{"formula": "amorphous InGaZnO4 (cooled at 3 K/ps)", "case": "O atom (bonded to 1 In, 2 Ga and 1 Zn; 3.53 Å from the defect) at interstitial H (charge -1; as a hydroxyl; nearest metals Zn at 2.5 Å, Ga at 2.7 Å, Ga at 2.8 Å, Zn at 2.8 Å and In at 2.9 Å)", "xc": "r2SCAN meta-GGA", "remark": "such values missed their lab check; a learned potential made the glass; metals trap two of the electrons, and in HSE06 such forms are almost never as stable as charge +1", "¹⁷O quadrupole coupling C_Q (eQV_zz/h) [MHz]": 3.02, "EFG asymmetry parameter η": 0.65}